r²SCAN, of the electrons alone gives AcInSe2 in R-3m, rhombohedral a refr. index of 2.676 and a refractive index anisotropy (Δn) of 0.046.